Simulation summary

Formula  Symmetry  Case  Functional  Remark  Result
Sc$_{8}$C$_{3}$Se$_{3}$O  R$\bar{3}$m  P$_{C}$, site fraction 1/6  SCAN+rVV10  -  density of states within about 0.4 eV of the Fermi level 0.368 states/eV per atom
Cr$_{2}$Mn$_{3}$Al (101) surface  P4/mmm  10.6 Å thin film  PET-OMat-S (machine-learned potential)  -  surface energy 2.8 J/m2
Ti2ZnAl3  P63/mmc  (10-10) surface, 13.3 Å film  HSE06  -  work function 4.2 eV
HfRuNiSi$_{2}$  I$\bar{4}$m2  neutral Hf$_{Ru}$, 25-atom supercell, referenced to the pure elements  PBEsol  -  formation energy 2.0 eV
CsNaPH  P3m1  -  AM05  doubtful: it includes the strain energy of another functional's geometry  formation energy -0.4 eV/atom
lanarkite-type Pb$_{2}$MoO$_{5}$  -  H$_{O}$ (site 3 of 4), site fraction 1/20  LDA  -  net spin moment of the cell 1 μB
Ti$_{3}$SiC (001) surface  Pnma  11.8 Å thin film  PBEsol  -  surface energy 2.6 J/m2
alpha-PbO2-type GeO$_{2}$  -  -  LDA  doubtful  hole mass (harmonic mean over directions) 0.894 m_e
1T-PtS$_{2}$  -  Fe$_{Pt}$, 11.1% Fe-doped  r2SCAN+rVV10  -  lattice constant a 3.541 Å; lattice constant c 5.016 Å; mean distance from the doped site to its 6 nearest neighbours 2.305 Å; change in volume per atom -2.795 %
HfCoSi  I4/mmm  (100) surface, 5.5 Å film  mBEEF  doubtful: it includes the strain energy of another functional's geometry  surface energy 2.6 J/m2
Zr$_{2}$N$_{2}$O (010) surface  C2/m  4.3 Å thin film  PBEsol  -  surface energy 1.1 J/m2
Sr$_{4}$SnO$_{6}$  R$\bar{3}$c  Pb$_{Sn}$, site fraction 1/4  HSE06  -  substitution energy 2.8 eV